Calculated properties

pristine Ge(100) in the p(2×2) buckled-dimer reconstruction after an uptake of 0.8 HCl nm⁻², recoil ejection of H from the surface, 3.266 eV primary knock-on atom H, 0.52 Å deeper than the outermost atom, 1 H–Ge bond to the slab, directed along the normal toward vacuum, 1.28 nm² cell, 0 K, one simulation / r2SCAN molecular dynamics / elevation of H relative to its starting height at an elapsed time of 2.28 fs 0.53 Å / elevation of H relative to its starting height at an elapsed time of 5.35 fs 1.05 Å / elevation of H relative to its starting height at an elapsed time of 10 fs 1.56 Å / elevation of H relative to its starting height at an elapsed time of 16.69 fs 2.07 Å